* Cu2ZnSiSe2S2 (#5): HSE06 calculated band gap 2.05 eV
* Nb4SiB (#124): r2SCAN ΔE_f -0.61 eV/atom
* Rb6AlSb3 (#11): r²SCAN+rVV10 volumetric mass density 3.79 g/cm3, E_compound − E_competing phases -37 meV/atom, cohesive energy (E_coh) 2.28 eV/atom
* Sr3Al3N5 (P-1), (10-1) surface: band alignment in G0W0 (on r²SCAN's bands) (remark: about 0.7 eV more on a face of like energy) ionisation potential of the most stable crystal face from one-shot GW 3.47 eV, electron affinity χ at the G_0W_0 level -0.33 eV